{"formula": "rhombohedral Ca2AuO2Br", "sg": "R-3m", "xc": "DD-r2SCANH", "calculated largest gap near E_F [eV]": 5.012, "calculated HOMO-LUMO energy gap ΔE_HL [eV]": 5.012}
{"formula": "In2Ga3Al2N7", "sg": "Cm", "case": "C substituting for N (next to 3 Al and 1 Ga), 1 in 21", "xc": "TASK", "calculated largest gap near E_F [eV]": 1.318, "calculated HOMO-LUMO energy gap ΔE_HL [eV]": 0.506}
{"formula": "monoclinic La3NOS2", "sg": "C2/m", "case": "Cl replacing S (6-fold site), substitution level 1/8", "xc": "r2SCAN+SOC", "calculated largest gap near E_F [eV]": 2.208, "calculated HOMO-LUMO energy gap ΔE_HL [eV]": 0.000}
{"formula": "triclinic FrSnTe3", "sg": "P-1", "case": "Bi replacing Sn, substitution level 1/6", "xc": "optPBE-vdW", "calculated largest gap near E_F [eV]": 0.747, "calculated HOMO-LUMO energy gap ΔE_HL [eV]": 0.000}
{"formula": "tetragonal Mg2SnSiN4", "sg": "I-42m", "case": "Ge replacing Si, substitution level 1/5", "xc": "HSEsol", "calculated largest gap near E_F [eV]": 2.585, "calculated HOMO-LUMO energy gap ΔE_HL [eV]": 2.585}
{"formula": "Al5PSb4", "sg": "I-4", "case": "neutral Sb-on-Al antisite (next to 4 Sb), 40-atom cell", "xc": "HISS", "calculated largest gap near E_F [eV]": 1.198, "calculated HOMO-LUMO energy gap ΔE_HL [eV]": 0.590}
{"formula": "Y3ScO6", "sg": "R-3", "case": "Mn substituting for Y, 8.33% Mn", "xc": "HSE06 hybrid DFT", "calculated largest gap near E_F [eV]": 3.290, "calculated HOMO-LUMO energy gap ΔE_HL [eV]": 3.290, "net spin magnetisation per cell [μB]": 4, "highest spin moment of any atom [μB]": 3.548}
{"formula": "rhombohedral CrV2MoO6", "sg": "R3", "case": "Al replacing Mo, substitution level 1/4", "xc": "r2SCAN+rVV10", "remark": "not the ground state; doubtful", "calculated largest gap near E_F [eV]": 0.335, "calculated HOMO-LUMO energy gap ΔE_HL [eV]": 0.335}
{"formula": "hexagonal-diamond Ge", "sg": "P63/mmc", "case": "Mn on a lattice site, substitution level 1/48", "xc": "LC-ωPBE", "remark": "doubtful", "calculated largest gap near E_F [eV]": 3.966, "calculated HOMO-LUMO energy gap ΔE_HL [eV]": 3.966}
{"formula": "RbNa2Cu3P2", "sg": "R-3m", "case": "neutral P interstitial, 32-atom cell", "xc": "HSE06 hybrid DFT", "calculated largest gap near E_F [eV]": 0.336, "calculated HOMO-LUMO energy gap ΔE_HL [eV]": 0.000}
{"formula": "Cs2AgAuCl6", "sg": "I4/mmm", "xc": "r2SCAN meta-GGA", "calculated largest gap near E_F [eV]": 1.974, "calculated HOMO-LUMO energy gap ΔE_HL [eV]": 0.762}
{"formula": "alpha-AgGaO2", "case": "H replacing O, substitution level 1/14", "xc": "HSE06 hybrid DFT", "calculated largest gap near E_F [eV]": 2.268, "calculated HOMO-LUMO energy gap ΔE_HL [eV]": 0.000, "measured": "undoped AgGaO2 (α, delafossite, R-3m): band gap = 2.38 eV"}